First-principles data

With optB86b-vdW, we obtain for InAsTe3 (space group R3m) a density of 6.48 g cm⁻³ and a decomposition energy ΔE$_d$ (compound minus competing phases) of 21 meV/atom.
With r2SCAN+U, we obtain for CoTa2O6 (space group P42/mnm) a density of 8.31 g cm⁻³ and a decomposition energy ΔE$_d$ (compound minus competing phases) of -42 meV/atom.